Within r2SCAN+U and PBEsol+U, trigonal LiSrNiF6 (P-31c) is found to have an ε(0) of 7.8. Within r2SCAN meta-GGA, hexagonal InTa7O19 (P-6c2) (300 K) is found to have a lattice contribution to the thermal conductivity parallel to a of 1.3 W/mK, a κph ∥ b of 1.3 W/mK and a c-axis lattice thermal conductivity of 1.9 W/mK. Within r2SCAN meta-GGA, cubic Mg4P6N12Se (I-43m) (remark: signs depend on the cell's orientation) is found to have a linear electrooptic coefficient r41 (ionic term) of -0.11 pm/V. Within HSE06 hybrid DFT, BaBe2Si2O7 (Pmn21) is found to have an ε∞ of 2.84, an optical index n of 1.69, an optical birefringence of 0.011, a sub-bandgap reflectance of 0.065 and an electronic dipole polarizability of 12.2 Å³ per formula unit. In experiments on BaBe2Si2O7 (barylite), the size of the birefringence is 0.013 (single crystal). In experiments on BaBe2Si2O7 (barylite, orthorhombic), the refractive index is 1.7 (at 589 nm, single value). monoclinic (NH4)2S2O8 (P2_1/c) was studied in r2SCAN+rVV10, where its vibrational free energy F_vib at T = 50 K equals 190 meV atom⁻¹, its vibrational free energy F_vib at T = 100 K equals 189 meV atom⁻¹, its vibrational free energy F_vib at T = 200 K equals 181 meV atom⁻¹, its vibrational free energy F_vib at T = 298 K equals 169 meV atom⁻¹, its vibrational free energy F_vib at T = 600 K equals 108 meV atom⁻¹ and its vibrational free energy F_vib at T = 1000 K equals -14 meV atom⁻¹. Within r2SCAN meta-GGA, rhombohedral Ba3Ga(BO3)3 (R-3) (300 K) is found to have a lattice contribution to the thermal conductivity parallel to a of 2.7 W/mK, a κph ∥ b of 2.7 W/mK and a c-axis lattice thermal conductivity of 3.7 W/mK. trigonal ordered WTe0.5Se1.5 (P3m1) was studied in r2SCAN+rVV10 and r2SCAN (remark: signs depend on the cell's orientation), where its piezo constant e15 equals -0.03 C/m2, its piezo constant e22 equals 0.03 C/m2, its piezo constant e31 equals -0.02 C/m2 and its piezo constant e33 equals -0.15 C/m2. Within r2SCAN meta-GGA, orthorhombic La3InO6 (Cmc2_1) is found to have a r.m.s. amplitude of vibration of lanthanum parallel to the a axis at 298 K of 0.073 Å, an RMS atomic displacement (La, b axis, 298 K) of 0.075 Å, a root-mean-square displacement of lanthanum along the c axis at 298 K of 0.071 Å, a r.m.s. amplitude of vibration of indium parallel to the a axis at 298 K of 0.092 Å, an RMS atomic displacement (In, b axis, 298 K) of 0.083 Å and a root-mean-square displacement of indium along the c axis at 298 K of 0.066 Å. Within r2SCAN + SOC, monoclinic ordered Sc2Se2.5S0.5 (C2/m) (remark: The undoped crystal's own electrons and holes change the coefficient by 10 μV/K or more up to 10²⁰ per cm³ at 300 K, up to 10²⁰ at 600 K and up to 10²¹ at 900 K, and the second set's often at heavier doping and lower temperature too. Those values, of which some even have their sign reversed, hang on the overlap, and on giving electrons and holes the same relaxation time. r2SCAN can close a real gap. HSE06 gives these bands a gap of 0.40 eV) is found to have a Seebeck coefficient along the maximum-conductivity direction at zero doping and T = 300 K of -64 uV/K, a Seebeck coefficient along the maximum-conductivity direction at zero doping and T = 600 K of -54 uV/K, a Seebeck coefficient along the maximum-conductivity direction at zero doping and T = 900 K of -43 uV/K, an intrinsic S at T = 300 K along the principal axis with the second-largest σ of -74 uV/K, an intrinsic S at T = 600 K along the principal axis with the second-largest σ of -76 uV/K and an intrinsic S at T = 900 K along the principal axis with the second-largest σ of -81 uV/K. monoclinic ordered Mg0.5Cd0.5S (Cm) was studied in r2SCAN meta-GGA (remark: signs depend on the cell's orientation), where its piezoelectric strain constant d11 equals -5.6 pC/N, its piezoelectric strain constant d12 equals 2.6 pC/N, its piezoelectric strain constant d13 equals 2.9 pC/N, its piezoelectric strain constant d15 equals -4.7 pC/N, its piezoelectric strain constant d24 equals 9.2 pC/N and its piezoelectric strain constant d26 equals 4.6 pC/N. X2-Lu2SiO5 (C2/c) (600 K) was studied in r2SCAN meta-GGA, where its cutoff frequency for 50% of the phonon heat transport in 100 nm grains equals 53 cm-1 and its cutoff frequency for 90% of the phonon heat transport in 100 nm grains equals 311 cm-1. Within r2SCAN and r2SCAN+rVV10, orthorhombic Ba2ScGaS5 (Cmc2_1) (remark: signs depend on the cell's orientation) is found to have a Pockels coefficient r42 of -1.65 pm/V, a Pockels coefficient r23 of -1.60 pm/V, a Pockels coefficient r13 of 1.41 pm/V, a Pockels coefficient r33 of -1.24 pm/V and a Pockels coefficient r51 of 1.19 pm/V. Within r2SCAN+U, tetragonal MgNiF4 (I4_1md) is found to have a cV(298 K) of 0.771 J/g·K. trigonal Ca2VO3 (P-3m1) (600 K) was studied in r2SCAN+U, where its median heat-carrier MFP equals 12 nm, its κ-weighted median phonon speed equals 4.1 km/s and its median relaxation time of heat-carrying phonons equals 3.0 ps. Within r2SCAN meta-GGA, hexagonal Gd3NiAlS7 (P6_3) (600 K) is found to have a cutoff frequency for 50% of the phonon heat transport in 100 nm grains of 39 cm-1 and a cutoff frequency for 90% of the phonon heat transport in 100 nm grains of 100 cm-1. rhombohedral K3Sc3SnS8 (R-3m) (600 K) was studied in r2SCAN meta-GGA, where its phononic part of the thermal conductivity equals 1.5 W/mK, its kL (no isotope scattering) equals 1.5 W/mK, its lattice thermal conductivity at a crystallite size of 100 nm equals 1.3 W/mK, its phononic thermal diffusivity equals 0.87 mm²/s, its constant-volume heat capacity equals 1.66 MJ/(m³ K) and its anharmonic phonon linewidth as a percentage of phonon frequency (weighted by heat capacity) equals 4.7. orthorhombic YSi3N5 (P2_12_12_1) (600 K) was studied in r2SCAN meta-GGA, where its third-order force as a percentage of the second-order force for classical thermal displacements equals 16, its percentage contribution of four-phonon processes to the scattering of heat-carrying phonons equals 18 and its Wigner coherence term as a percentage of total κL equals 36. Within r2SCAN meta-GGA, tetragonal ZnBeSe2 (P-4m2) is found to have a cV(298 K) of 0.378 J/g·K. monoclinic NaZr2VF11 (C2/m) was studied in HSE06 hybrid DFT, where its ε∞ equals 2.20, its optical index n equals 1.48, its optical birefringence equals 0.013, its sub-bandgap reflectance equals 0.038 and its electronic dipole polarizability equals 14.9 Å³ per formula unit. monoclinic SrGaSbO5 (C2/c) was studied in r2SCAN meta-GGA, where its frequency of the most intense IR-active phonon equals 679 cm-1, its IR intensity of the most intense mode equals 808 km/mol, its combined IR intensity of all vibrational modes equals 5316 km/mol and its ωLO,max equals 826 cm-1. BeGeAsP (I212121) was studied in HSE06 + SOC, where its intrinsic σ/τ along the a axis at 600 K equals 1.2e-05 ×10¹⁸ per Ω m s, its intrinsic σ/τ along the a axis at 900 K equals 0.0020 ×10¹⁸ per Ω m s, its intrinsic b-axis conductivity per unit relaxation time (σb/τ) at T = 600 K equals 1.1e-05 ×10¹⁸ per Ω m s, its intrinsic b-axis conductivity per unit relaxation time (σb/τ) at T = 900 K equals 0.0019 ×10¹⁸ per Ω m s, its intrinsic c-axis conductivity normalised by the relaxation time τ at 600 K equals 8.1e-06 ×10¹⁸ per Ω m s and its intrinsic c-axis conductivity normalised by the relaxation time τ at 900 K equals 0.0014 ×10¹⁸ per Ω m s. Within r2SCAN meta-GGA, BaSrTi2N4 (P4mm) is found to have a cV(298 K) of 0.414 J/g·K. N-type conduction in tetragonal CuHg2BS4 (I-4) was studied in HSE06 + SOC, where its Seebeck coefficient at 600 K and a carrier concentration of 1e+18 cm⁻³ equals -366 uV/K, its Seebeck coefficient at 600 K and a carrier concentration of 1e+19 cm⁻³ equals -183 uV/K and its Seebeck coefficient at 600 K and a carrier concentration of 1e+20 cm⁻³ equals -75 uV/K. Within r2SCAN meta-GGA, orthorhombic Ba2Y3Si2O8F5 (Pba2) (300 K) is found to have a frequency at 50% cumulative lattice thermal conductivity of 43 cm-1 and a frequency at 90% cumulative lattice thermal conductivity of 253 cm-1.